Simulation summary

Q: What does DFT-r2SCAN give for SnCoMgCaS4 (#6)?
A: The mass density is 3.42 g/cc, the formation energy ΔE_cp relative to the most competing phases is 56 meV per atom and the cohesive energy per atom is 4.18 eV atom⁻¹.

Task: estimate the r2SCANh result for Bi2PbAg2Ba2Te4 (#164).
Answer: mass density 6.69 g/cc and formation energy ΔE_cp relative to the most competing phases 59 meV per atom

Q: What does DFT-r2SCAN give for Mg2ZrCr (P4/nmm)?
A: The mass density is 3.93 g/cc, the formation energy ΔE_cp relative to the most competing phases is 18 meV per atom, the cohesive energy per atom is 3.14 eV atom⁻¹ and the total DOS at the Fermi energy is 0.33 per eV per atom.

Q: What does DFT-r2SCAN give for Cu3Co2Y (#191)?
A: The mass density is 7.76 g/cc, the formation energy ΔE_cp relative to the most competing phases is 19 meV per atom, the cohesive energy per atom is 4.35 eV atom⁻¹ and the total DOS at the Fermi energy is 0.46 per eV per atom.

Task: estimate the r2SCAN+rVV10 result for Bi2AlO5 (P21).
Answer: mass density 8.40 g/cc, formation energy ΔE_cp relative to the most competing phases 46 meV per atom and cohesive energy per atom 4.77 eV atom⁻¹

Q: What does DFT-r2SCAN give for Rh5Co3 (#194)?
A: The mass density is 11.12 g/cc, the formation energy ΔE_cp relative to the most competing phases is 39 meV per atom, the cohesive energy per atom is 5.15 eV atom⁻¹ and the total DOS at the Fermi energy is 0.83 per eV per atom.

Task: estimate the DFT-r2SCAN result for TbTiTaN4 (Pnma).
Answer: mass density 9.18 g/cc and formation energy ΔE_cp relative to the most competing phases 8 meV per atom

Q: What does DFT-r2SCAN give for ZnBaAs2O5 (#2)?
A: The mass density is 4.78 g/cc and the cohesive energy per atom is 4.47 eV atom⁻¹.

Q: What does r2SCAN+rVV10 give for In2S3 (#156) (spin polarisation off)?
A: The mass density is 4.46 g/cc and the cohesive energy per atom is 3.64 eV atom⁻¹.
In experiments on In2S3 (I41/amd), the density is 4.63 g/cm³ and the cohesive energy is 3.45 eV per atom (heats of formation).

Task: estimate the r2SCAN+rVV10 result for SrCoMoN3 (P21/c).
Answer: mass density 5.33 g/cc, formation energy ΔE_cp relative to the most competing phases 109 meV per atom and cohesive energy per atom 5.17 eV atom⁻¹

Q: What does DFT-r2SCAN give for La3NiO4 (P-3m1)?
A: The mass density is 6.74 g/cc, the formation energy ΔE_cp relative to the most competing phases is 17 meV per atom, the cohesive energy per atom is 6.57 eV atom⁻¹ and the total DOS at the Fermi energy is 0.10 per eV per atom.

Task: estimate the DFT-r2SCAN result for ZnBaO (#129).
Answer: mass density 6.04 g/cc, formation energy ΔE_cp relative to the most competing phases 177 meV per atom, cohesive energy per atom 3.81 eV atom⁻¹ and total DOS at the Fermi energy 0.15 per eV per atom

Task: estimate the LAK result for CaSrSi (#189).
Answer: mass density 2.84 g/cc and formation energy ΔE_cp relative to the most competing phases 44 meV per atom

Task: estimate the DFT-r2SCAN result for MgSi3 (#166).
Answer: mass density 2.32 g/cc, formation energy ΔE_cp relative to the most competing phases 169 meV per atom, cohesive energy per atom 3.84 eV atom⁻¹ and total DOS at the Fermi energy 0.14 per eV per atom

Task: estimate the DFT-r2SCAN result for Zn3N2 (P63/mmc).
Answer: mass density 6.40 g/cc, cohesive energy per atom 2.81 eV atom⁻¹ and total DOS at the Fermi energy 0.004 per eV per atom
As measured, Zn3N2 (cubic, Ia-3) has a density of 6.4 g/cm³ (X-ray).

Q: What does DFT-r2SCAN give for Al2Cu3Nd4Ca4O16 (#139)?
A: The mass density is 5.90 g/cc, the formation energy ΔE_cp relative to the most competing phases is 38 meV per atom and the total DOS at the Fermi energy is 0.00 per eV per atom.

Q: What does r2SCAN+rVV10 give for IrSn2O6 (#65)?
A: The mass density is 8.41 g/cc, the formation energy ΔE_cp relative to the most competing phases is 50 meV per atom, the cohesive energy per atom is 5.09 eV atom⁻¹ and the total DOS at the Fermi energy is 0.13 per eV per atom.

Q: What does DFT-r2SCAN give for MoCrBaTe4 (#1)?
A: The mass density is 5.95 g/cc, the formation energy ΔE_cp relative to the most competing phases is 75 meV per atom, the cohesive energy per atom is 3.69 eV atom⁻¹ and the total DOS at the Fermi energy is 0.22 per eV per atom.

Q: What does r2SCAN+U give for MoGaNa2O4 (#166)?
A: The mass density is 5.26 g/cc and the formation energy ΔE_cp relative to the most competing phases is 25 meV per atom.

Q: What does DFT-r2SCAN give for Sc2Mn2Ba3Si2O5 (#139)?
A: The mass density is 4.95 g/cc, the formation energy ΔE_cp relative to the most competing phases is 32 meV per atom, the cohesive energy per atom is 5.49 eV atom⁻¹ and the total DOS at the Fermi energy is 0.24 per eV per atom.

Q: What does DFT-r2SCAN give for Cu3O4 (P21/c)?
A: The mass density is 5.96 g/cc, the cohesive energy per atom is 3.96 eV atom⁻¹ and the total DOS at the Fermi energy is 0.346 per eV per atom.

Task: estimate the DFT-r2SCAN result for FeCsSe2 (#15).
Answer: mass density 4.33 g/cc, formation energy ΔE_cp relative to the most competing phases -64 meV per atom and cohesive energy per atom 3.59 eV atom⁻¹

Q: What does DFT-r2SCAN give for Au2Ta2Ge (#127)?
A: The mass density is 15.25 g/cc, the formation energy ΔE_cp relative to the most competing phases is 593 meV per atom, the cohesive energy per atom is 4.98 eV atom⁻¹ and the total DOS at the Fermi energy is 0.62 per eV per atom.

Q: What does r2SCAN+rVV10 give for TaAl2CaS6 (#2)?
A: The mass density is 3.35 g/cc, the formation energy ΔE_cp relative to the most competing phases is 66 meV per atom and the cohesive energy per atom is 5.10 eV atom⁻¹.